Simulation summary

We ran r²SCAN+U+rVV10 on Ni2TeO3Cl2 (001) in P21/m and found that its ionization energy is 7.6 eV.
We ran r²SCAN+rVV10 on wurtzite-derived CdGeN2 (100) and found that its ionization energy is 5.4 eV.
When the (11-20) surface of In3PTe3 in R3m is calculated with r²SCAN+rVV10, the ionization energy is 5.7 eV.
We ran r²SCAN+U on NiRb2O2 (110) in I4/mmm and found that its ionization energy is 4.4 eV.
When Hg2CuBSe4 (102) in I-42m is calculated with r²SCAN, the ionization energy is 5.2 eV.
We ran r²SCAN+rVV10 on the (10-11) surface of B6As in R-3m and found that its ionization energy is 5.9 eV.
When TiHf2O6 (311) in Pbcn is calculated with r²SCAN, the ionization energy is 7.0 eV.
We ran r²SCAN on SrSi6N8 (110) in Imm2 and found that its ionization energy is 4.5 eV.
When BeCd3Se4 (102) in I-42m is calculated with r²SCAN, the ionization energy is 6.0 eV.
We ran r²SCAN on LiKS (10-11) in P63/mmc and found that its ionization energy is 3.4 eV.
When BiSb3S6 (001) in P21/m is calculated with r²SCAN+rVV10, the ionization energy is 6.1 eV.
When ordered Hf0.5Zr0.5O2 (1-11) in P-1 is calculated with r²SCAN, the ionization energy is 6.9 eV.
We ran r²SCAN+rVV10 on the (11-20) surface of ZnGa4As4S in R3m and found that its ionization energy is 5.3 eV.
When spinel Cr2MnO4 (100) is calculated with r²SCAN+U, the ionization energy is 4.9 eV.
We ran r²SCAN on OsLi4H6 (11-20) in R-3c and found that its ionization energy is 4.3 eV.
When the (001) surface of Rb2Mn3O4 in Ibam is calculated with r²SCAN, the ionization energy is 1.4 eV.